Ni4Si3Ti (Cmm2) | GGA-PBEsol | enthalpy of formation: -0.50 eV/atom
As2Cu6La (P4/mmm) | GGA-PBEsol | enthalpy of formation: -0.35 eV/atom
S3Se2SnTeZn5 (Cm) | WC (remark: doubtful: it includes the strain energy of another functional's geometry) | enthalpy of formation: -0.49 eV/atom
Co2HfNiSi5 (P3m1) | GGA-PBEsol | enthalpy of formation: -0.56 eV/atom
Re2S2Se4Ta (P3m1) | r²SCAN-L (remark: doubtful: it includes the strain energy of another functional's geometry) | enthalpy of formation: -0.49 eV/atom
BaMn4O7 (P63/m) | r²SCAN (remark: not the ground state) | enthalpy of formation: -2.24 eV/atom
BrH3Pb (Cmc21) | rVV10 | enthalpy of formation: 0.13 eV/atom
BiF6In (P3) | SevenNet-l3i5 (machine-learned potential) (remark: doubtful: it relaxed to a cell whose proportions differ from the given one's by over 8%) | enthalpy of formation: -2.51 eV/atom
Cu3LiNa2Si6 (R32) | PET-OMat-S (machine-learned potential) | enthalpy of formation: 0.21 eV/atom
CoGe2Hf2NiSi2 (P1), P1-ordered, unlike-pair fraction 50% | PET-OMat-S (machine-learned potential) | enthalpy of formation: -0.47 eV/atom
In3S6Sc (R32), R32-ordered, unlike-pair fraction 38% | revTPSS (remark: doubtful: it includes the strain energy of another functional's geometry) | enthalpy of formation: -0.91 eV/atom
tricesium hexafluoroaluminate (Cs3AlF6) (Fm-3m) | WC | enthalpy of formation: -3.14 eV/atom
ordered In0.6Ga0.4P0.2As0.8 (Cm) | SCAN+rVV10 | enthalpy of formation: -0.32 eV/atom
Al3As5Ga4P2 (Imm2) | r²SCAN | enthalpy of formation: -0.54 eV/atom
Cr5ErSi3 (Cmcm) | GGA-PBE | enthalpy of formation: -0.25 eV/atom
Sn2Ta (Fddd) | vdW-DF-cx (remark: doubtful: it includes the strain energy of another functional's geometry) | enthalpy of formation: -0.03 eV/atom